DFT results

SG4 run on Ag12In3Au (space group Fmm2) finished: DOS near EF (about ±0.4 eV) = 0.292 states/eV per atom
WC run on LaNiAuSn2 (space group Cmme) finished: DOS near EF (about ±0.4 eV) = 0.435 states/eV per atom
HSE06 run on NiSiP2 (space group P-4m2), neutral antisite Si on the P sublattice (Si_P), 32 atoms per supercell finished: DOS near EF (about ±0.4 eV) = 0.281 states/eV per atom
PBEsol run on ZrNb2VN4 (space group Pmm2), Sb substituting for Nb (site 1 of 2), 12.5% Sb finished: DOS near EF (about ±0.4 eV) = 0.356 states/eV per atom
HSE06 run on Ca2Ni2GaC (space group Immm), neutral Ca interstitial, 24-atom cell finished: DOS near EF (about ±0.4 eV) = 0.293 states/eV per atom
rev-vdW-DF2 run on Ru2CoNi3Al6 (space group P3m1) finished: DOS near EF (about ±0.4 eV) = 0.496 states/eV per atom
PBEsol run on HfIr3B4 (space group P63/m), neutral antisite B on the Ir sublattice (B_Ir), 32 atoms per supercell finished: DOS near EF (about ±0.4 eV) = 0.241 states/eV per atom
HSE06 run on NaLi3B4C4 (space group P-6m2) finished: DOS near EF (about ±0.4 eV) = 0.020 states/eV per atom, G_Hill = 113.9 GPa, isotropic Young's modulus in the Voigt–Reuss–Hill (VRH) scheme = 274.7 GPa, C11 = 619.7 GPa, C12 = 93.17 GPa, C13 = -5.35 GPa
PBEsol run on Mg5LaAg4 (space group P4/mmm), neutral vacancy on the Ag sublattice (V_Ag) (site 1 of 2), 40 atoms per supercell finished: DOS near EF (about ±0.4 eV) = 0.463 states/eV per atom
r2SCAN run on Sr2AuAg3Al4 (space group P-4m2) finished: DOS near EF (about ±0.4 eV) = 0.457 states/eV per atom
r2SCAN+SOC run on Pt3Pd4Au (space group C2/m), neutral vacancy on the Pd sublattice (V_Pd) (next to 3 Au, 4 Pd and 5 Pt), 32 atoms per supercell finished: DOS near EF (about ±0.4 eV) = 1.292 states/eV per atom
r2SCAN+D3(BJ) run on PtTeSe4 (space group C2/m), As at the Se position (As_Se) (2-fold site), substituted fraction x = 1/24 finished: DOS near EF (about ±0.4 eV) = 0.337 states/eV per atom
HSEsol run on MgSc2In (space group Pmmm), neutral In vacancy, 32-atom cell finished: DOS near EF (about ±0.4 eV) = 0.677 states/eV per atom
HSE06 run on Zr2PtGa2 (space group P4/mbm), V substituting for Zr, 1 in 12 finished: DOS near EF (about ±0.4 eV) = 0.291 states/eV per atom, spin polarisation in the vicinity of the Fermi level = -3.30 %, highest spin moment of any atom = 2.262 Bohr magnetons
r2SCAN run on Sn2CdTe3 (space group Fmmm) finished: DOS near EF (about ±0.4 eV) = 0.190 states/eV per atom
rMS-RPBEl run on V4MoAl (space group P4/mmm), Zn substituting for Al, 1 in 4 finished: DOS near EF (about ±0.4 eV) = 0.941 states/eV per atom
PBEsol run on Ti4CoRu5Ir2Al4 (space group Imm2), middle pair finished: DOS near EF (about ±0.4 eV) = 0.289 states/eV per atom, defect pairing energy (negative when pairing is favourable) = 0.189 eV
PBEsol run on Pd7Cu (space group Fm-3m), neutral vacancy on the Pd sublattice (V_Pd) (next to 12 Pd), 32 atoms per supercell (remark: doubtful) finished: DOS near EF (about ±0.4 eV) = 1.351 states/eV per atom
r2SCAN+rVV10 run on Pt12AuSb3 (space group P4/mmm), Zn substituting for Pt (site 1 of 5), 1 in 24 finished: DOS near EF (about ±0.4 eV) = 0.469 states/eV per atom
HSE12s run on ZrPd8 (space group Immm) finished: DOS near EF (about ±0.4 eV) = 0.559 states/eV per atom
HSE06 run on FeSb2O6 (space group P42/mnm) finished: DOS near EF (about ±0.4 eV) = 0.089 states/eV per atom, spin polarisation in the vicinity of the Fermi level = -94.88 %, highest spin moment of any atom = 3.600 Bohr magnetons
BEEF-vdW run on Fe2Ni9Zn (space group P4/mmm), neutral Ni vacancy (site 4 of 4), 48-atom cell finished: DOS near EF (about ±0.4 eV) = 0.832 states/eV per atom, spin polarisation in the vicinity of the Fermi level = -49.52 %, net magnetic moment of the simulation cell (spin only) = 39.89 Bohr magnetons, highest spin moment of any atom = 2.829 Bohr magnetons
HSE06 run on ScNiZn4 (space group Pmma), Ta at the Sc position (Ta_Sc), substituted fraction x = 1/4 finished: DOS near EF (about ±0.4 eV) = 0.338 states/eV per atom
r2SCAN run on phi-AgIn2 (space group I4/mcm), Hf substituting for In, 1 in 16 finished: DOS near EF (about ±0.4 eV) = 0.405 states/eV per atom
HSEsol run on B2 RuAl (space group Pm-3m), Cr substituting for Al, 1 in 16 finished: DOS near EF (about ±0.4 eV) = 0.520 states/eV per atom
HSE06 run on Si2CGe (space group Pm) finished: DOS near EF (about ±0.4 eV) = 0.075 states/eV per atom
MS0 run on antiperovskite Sc3InN (space group Pm-3m) finished: DOS near EF (about ±0.4 eV) = 0.459 states/eV per atom
r2SCAN+rVV10+SOC run on BaPtSn3 (space group I4mm) finished: DOS near EF (about ±0.4 eV) = 0.309 states/eV per atom
EV93 run on CuSnSb2 (space group I-42d) finished: DOS near EF (about ±0.4 eV) = 0.470 states/eV per atom
PBEsol run on Pd2Cu9Au3 (space group I4/mmm) finished: DOS near EF (about ±0.4 eV) = 0.315 states/eV per atom, alloy formation enthalpy from the P4/mmm parent compounds PdAu6 and PdCu6 = -36.89 meV/atom
HSEsol run on ordered PtSe1.6Te0.4 (space group P-3m1), Br at the Se position (Br_Se) (site 3 of 4), substituted fraction x = 1/24 finished: DOS near EF (about ±0.4 eV) = 0.206 states/eV per atom
SOGGA run on CaLa2CBi (space group P4/mmm) finished: DOS near EF (about ±0.4 eV) = 0.555 states/eV per atom